Calculated properties

* wurtzite GaN, (Li_Ga + F_N) complex, charge +1, spin 1/2, about Cs symmetry, nucleus: F with 1 Li at 2.07 Å and 3 Ga at 2.13 to 2.26 Å, part of the defect, 3.42 Å from the atom with the most spin: PBEsol on HSE06 geometries (remark: in a test radical the isotropic part was over 25% off the all-electron value) isotropic ¹⁹F hyperfine coupling a -3.99 MHz, axial ¹⁹F hyperfine coupling b (A∥ = a + 2b) 3.36 MHz
* COOH adsorbed on Ru(0001) precovered with 4.9 C2H5 per nm², 1.02 nm² cell: optB88-vdW//rev-vdW-DF2 (remark: the same calculation in rev-vdW-DF2 missed its lab check on clean surfaces; the layer has a lower arrangement that the search missed; the search may have missed a lower arrangement of the layer) formation energy (against H2O(g), CH4(g) and H2(g)) 0.94 eV, change in adsorption energy from the clean surface (positive if weaker) -0.02 eV
* bare C54-phase TiSi2(001), C atom (bonded to 2 H and O, and to Si of the surface) of intact adsorbed HCHO, coverage 0.64 per nm²: RPBE ΔSCF on r²SCAN+rVV10 geometries (remark: not checked against measurements; the thin slab distorts; the surface is metastable, as it has a lower form) core-level C 1s binding-energy shift (relative to C bonded to 2 H and O in gaseous HCHO, after adding the adsorbate-free surface's work function) -5.24 eV
* O vacancy with added N near the amorphous La2O3/amorphous SiO2 interface, 0.5 Å into the amorphous La2O3 from interface 1: TASK (remark: one site in one model; one charge is only metastable; the glass itself may hold the carrier; includes a wider rearrangement of the stack; the same calculation in HSE06 missed its lab check) transition level above valence band of amorphous La2O3 (+3/+2) -0.45 eV
* TiN(001)/m-HfO2(010)/TiN(001) stack with 3.7 extra O atoms per nm², N atom (bonded to 5 Ti at 2.09 to 2.27 Å and 1 La at 2.87 Å; bonded to the added La; in the electrode's outer plane) at La on Hf's site (2.8 Å into the monoclinic HfO2(010) from the electrode's outer plane) in a stack: PBEsol ΔSCF on r²SCAN geometries (remark: atoms' shifts narrowly missed their lab check; one small model of the interface) core-level N 1s binding-energy shift (relative to the same atom without the defect) 0.13 eV, initial-state part of the N 1s shift (relative to the same atom without the defect) 0.17 eV, final-state (screening) part of the N 1s shift (relative to the same atom without the defect) -0.04 eV
* HfZrO4 in Pc, Sr on Hf's site next to W on Hf's site, polar orthorhombic phase, Hf and Zr in alternate (001) planes, charge +1, spin 1/2, about C1 symmetry, nucleus: Zr with 7 O at 2.03 to 2.29 Å, 4.02 Å from the atom with the most spin: r²SCAN on HSE06 geometries (remark: this charge is never the stable one) quadrupole coupling eQVzz/h of ⁹¹Zr 21.6 MHz, net spin on the atom (in its Voronoi cell) 0.008 electrons
* O vacancy in the vicinity of the a-Al2O3/a-ZrO2 interface, 5.4 Å into the amorphous ZrO2 from interface 1, total charge 0, reaction: the O vacancy + H2 → 2 H on its cations: RPBE (remark: one path at one site in one model; the start was held apart, and is no minimum; the H2 is bound to the site; a doubtful saddle; no saddle lies above both ends; the climb out of an intermediate well exceeds this barrier; more than one step, with one saddle converged; not checked against measurements) forward barrier 0.00 eV
* reaction Ir(MeCp)(cod)* → Ir(cod)* + (MeCp)* on Ir(211) precovered with 5.5 H per nm², 1.82 nm² cell, cod: 1,5-cyclooctadiene: harmonic transition-state theory on RPBE//rev-vdW-DF2 (remark: an adsorbate's ring lies on the surface, and has nearly left its metal; may be too fast, as any rise to the separated fragments isn't counted; the reactant is unbound in this method, so this means little) log10 of the forward rate constant in s⁻¹ (200 °C) 11.8, log10 of the forward rate constant in s⁻¹ (300 °C) 11.9, log10 of the forward rate constant in s⁻¹ (400 °C) 11.9
* bare β-Mo2N(001), ordered monolayer of the carboxylic acid C5H10O2 (R-COOH → RCOO* + ½ H2, R = butyl), 3.69 molecules per nm², 2 per cell: rev-vdW-DF2 (remark: this kind of calculation missed its lab check; r2SCAN+rVV10's magnetism here may be an artefact; such tilts were far too large) mean tilt of the tails from the surface normal 69 degrees
* Zr atom dissolved interstitially in amorphous Ir45Ta55, relaxed from the largest voids, mean over sites: r2SCAN (remark: not checked against measurements; a learned potential made the glass) solution energy (against bulk Zr) 0.40 eV, solution energy at the easiest hop's saddle (against bulk Zr) 1.94 eV
* gaseous Al(C5Me5)Me, name: methyl(pentamethylcyclopentadienyl)aluminium: binary-encounter-Bethe (BEB) theory on G0W0 levels//ωB97X-D3(BJ) (remark: not checked against measurements) total electron-impact ionization cross section at 50 eV 33.0 Å², total electron-impact ionization cross section at 70 eV 34.1 Å², total electron-impact ionization cross section at 100 eV 32.6 Å², total electron-impact ionization cross section at 200 eV 25.2 Å², total electron-impact ionization cross section at 500 eV 14.4 Å², total electron-impact ionization cross section at 1000 eV 8.68 Å²
* breakdown of CHCC already adsorbed on Si/Ti-terminated Ti5Si3(0001) into CH* and C2*: rev-vdW-DF2 (remark: the program warned about an electronic state) C-C distance in the transition state (breaking bond) 2.39 Å, magnitude of the transition state's imaginary frequency (rigid slab) 186 cm-1, net Bader charge on the adsorbate in the transition state -2.97 e, zero-point correction to the forward barrier -0.05 eV
* gas-phase reaction BBr(NH2)2 + NH3 → B(NH2)3 + HBr: ωB97X-D3(BJ) B-N distance (new bond in the first product) 1.43 Å, B-N Mayer bond order (new bond in the first product) 1.33, Hirshfeld charge on the B in the first product 0.20 e, H-Br distance (new bond in the second product) 1.42 Å, H-Br Mayer bond order (new bond in the second product) 0.99
* one additional B atom incorporated in an amorphous Ru50Ta50 matrix, in one cell, at the highest saddle of the easiest endless path, with nearby atoms Ru 2.02, Ru 2.09, Ta 2.24, Ta 2.26, Ta 2.28, Ta 2.74, Ta 2.84 Å away, without zero-point energy: PBEsol on rescaled r²SCAN geometries (remark: not checked against measurements; a learned potential made the glass) activation energy of permeation (per atom, from α-rhombohedral B) 0.38 eV, activation energy of diffusion 1.74 eV
* hydroxylated (001) surface of monoclinic HfO2 with 7.6 bridging OH groups per nm², band of the bend of OH bonded to two Hf (the 2nd highest in wavenumber of 4 such; one mode per cell) at the reacting site after the step O-H* + MoO2Cl2 → O-MoO2Cl* + HCl, 1.1 nm² cell: rev-vdW-DF2 (remark: such values missed their lab check in r2SCAN+rVV10; the product may have lower forms) harmonic wavenumber 1134 cm-1
* Hf0.5Zr0.5O2 in the tetragonal P42/nmc phase with 3.12% magnesium and 6.25% tantalum substitution on the cation sublattice, stress-free, one quasi-random Zr15Hf14Ta2MgO64 cell: PBEsol (remark: not checked against measurements; the tetragonal cell is distorted, and is tetragonal only on average) mean optical permittivity 5.36
* regular O atom (as a self-trapping site) near the interface of amorphous Al2O3 on amorphous InGaZn4O7, 1.8 Å into the amorphous Al2O3 from interface 1, at a site bonded to 2 Al, Fermi level at the VBM of amorphous InGaZn4O7: HSE06 (remark: one site in one model; not checked against measurements) formation energy from the neutral site as built (charge 0) 0.00 eV
* a-GaZnO (Ga:Zn = 1:2), O atom (neighbours Ga at 1.88 Å (which has 4 O), Ga at 1.88 Å (4 O), Zn at 1.95 Å (4 O)), defect-free, quenched sample 5: LAK ΔSCF on r²SCAN geometries (remark: not checked against measurements; a learned potential made the glass) core-level O 1s binding-energy shift (relative to its element's mean in the defect-free film) 0.17 eV
* amorphous multicomponent oxide with In, Ga and Zn cations in a mole ratio of 1:1:4, O atom (bonded to 2 In, 1 Ga and 1 Zn; 3.96 Å from the defect) at an O vacancy holding one H (charge -1; as H on metal; the missing O was bonded to 1 In and 2 Zn; nearest metals Zn at 1.6 Å, Zn at 1.8 Å, In at 1.8 Å, In at 2.8 Å and Zn at 2.8 Å): HSE06 on r²SCAN geometries (remark: such values missed their lab check; a learned potential made the glass; metals trap two of the electrons, and in HSE06 such forms are almost never as stable as charge +1) quadrupole coupling C_Q of ¹⁷O -2.36 MHz
* unmodified palladium (111), ordered monolayer of the carboxylic acid C9H18O2 (R-COOH → RCOO* + ½ H2, R = octyl): r²SCAN+rVV10 on rev-vdW-DF2 geometries (remark: this kind of calculation missed its lab check; r2SCAN+rVV10's magnetism here may be an artefact) packing density with the lowest energy per molecule (out of 3.81, 4.36 and 5.09) 3.81 molecules/nm²
* amorphous Na2Si2O5, one triplet O2 molecule, at one cell's bottleneck, in a ring of 3 Na, 3 Si and 6 O atoms, centred 1.8 Å from the nearest atom of the undisturbed glass, closest contact O to Na 2.35 Å: PBE0-D3(BJ) on r²SCAN+rVV10 geometries (remark: not checked against measurements; a learned potential made the glass; bonds of the glass change; the search can miss sites where the gas takes an electron or reacts; one of the path's saddles is unconfirmed, so the barrier may be too low) barrier to permeation (highest point of the easiest path through the glass, relative to the free gas) 0.99 eV, barrier to diffusion (highest point of the easiest path through the glass, relative to the lowest site) 0.87 eV
* hydroxylated α-Al2O3(0001), with 15.3 bridging OH per nm², reaction O-H* + Al2Cl6 → O-Al2Cl5* + HCl (first ligand exchange), 1.37 nm² cell: rev-vdW-DF2//r²SCAN+rVV10 (remark: r2SCAN+rVV10 missed its lab check on barriers; a barrierless path may exist; a higher saddle may lie on the way) activation barrier (from the adsorbed state) 1.12 eV, transition-state energy (relative to the separated reactants) -2.00 eV
* AlBrCl* → AlBr* + Cl* on the Al-terminated D0₂₃ ZrAl3(110) surface: rev-vdW-DF2 (remark: this method missed its lab check) activation barrier from the adsorbed reactant 0.29 eV
* second transition state for Hf–O bond cleavage in Hf(OH)3-OHf(OH)3 (HfO2 cluster model) by HF in aqueous solution, 2 further explicit waters, etchant at 1 mol/L, a path on which the metal first binds the new group; at this point: Hf-O breaks: B3LYP-D4/C-PCM Hf-O distance (bond to the leaving group) 3.401 Å, magnitude of the imaginary frequency 112 cm-1
* hexagonal La2O3, (Hf_La + Hf_La) complex, charge +1, spin 1/2, about C1 symmetry, nucleus: La with 7 O at 2.39 to 2.63 Å, 4.01 Å from the atom with the most spin: DD-PBE0 on HSE06 geometries (remark: this charge is never the stable one; the isotropic part lacks core polarization) isotropic ¹³⁹La hyperfine coupling a 20.1 MHz, axial ¹³⁹La hyperfine coupling b (A∥ = a + 2b) 0.53 MHz
* cubic Sc2O3, point defect Al_Sc, on the Sc site with 6 O neighbours at a mean 2.12 Å, net spin 1 μB at charge +1 and 0 μB at charge 0, in a metastable form at charge 0: DD-r²SCAN (remark: such values missed their lab check) vertical emission energy if radiative (electron capture at charge +1) 3.93 eV, vertical photoionization energy (hole release from charge +1) 2.79 eV
* gaseous BBr2I, name: dibromoiodoborane: binary-encounter-Bethe (BEB) theory on G0W0 levels//ωB97X-D3(BJ) (remark: not checked against measurements) electron energy at the peak of the ionization cross section 59 eV
* a-GaZnO (Ga:Zn = 5:1), O atom (bonded to 2 Ga and 1 Zn; 2.97 Å from the defect) at an O vacancy (charge 0; the missing O was bonded to 3 Ga; nearest metals Ga at 1.6 Å, Ga at 1.7 Å, Ga at 2.3 Å, Ga at 3.2 Å and Ga at 3.3 Å): r2SCAN (remark: such values missed their lab check; a learned potential made the glass; includes a lasting rearrangement of the glass) quadrupole coupling C_Q of ¹⁷O 5.02 MHz, field-gradient asymmetry η 0.53
* aqueous [WOCl2(OH)2(H2O)]⁻, distorted octahedral, doublet: ωB97M-V/SMD//B3LYP-D4 with no outer waters HOMO energy -7.796 eV, LUMO energy (may be a diffuse state) 0.510 eV, continuum solvation energy -268.4 kJ/mol, dipole moment (about the center of mass) 6.70 D
* wurtzite GaN with Ca on 8.33% of the cation sites and Hf on 8.33% of the cation sites, (0001) film at +2% biaxial strain, one quasi-random Ga40Ca4Hf4N48 cell, uniform polarization reversal through the layered hexagonal structure: r²SCAN+rVV10 (remark: this method missed its lab check; real films switch at far lower fields) intrinsic coercive field from the path's steepest slope (forward) 28.4 MV/cm, intrinsic coercive field from the path's steepest slope (backward) 27.6 MV/cm
* one additional O atom incorporated in an amorphous Ti42Si8N50 matrix, in one cell, at the highest saddle of the easiest endless path, with nearby atoms Si 1.72, Ti 2.15, Ti 2.19, Ti 2.71 Å away, without zero-point energy: RPBE on rescaled r²SCAN geometries (remark: not checked against measurements; the glass itself settled at a site, which makes this unsure; a saddle's energy may be too low, if the glass itself settled; a most stable site has a host atom moved to another place, and a lower one may have been missed; for H in metallic glasses such barriers are mostly above the measured ones; a learned potential made the glass) activation energy of diffusion 3.60 eV
* amorphous In-Ga-Zn oxide (In:Ga:Zn = 1:1:2), Ga atom (with a share of the trapped electrons; neighbours O at 1.87, 1.93 and 1.93 Å; nearest metal Zn at 2.58 Å; 1.62 Å from the defect) at an O vacancy (charge 0; the missing O was bonded to 1 Ga and 2 Zn; nearest metals Zn at 1.6 Å, Ga at 1.6 Å, Zn at 2.1 Å, Zn at 3.3 Å and Ga at 3.3 Å): r²SCAN ΔSCF (remark: not checked against measurements; a learned potential made the glass; includes a lasting rearrangement of the glass) core-level Ga 2p binding-energy shift (relative to its element's mean in the defect-free film) -0.53 eV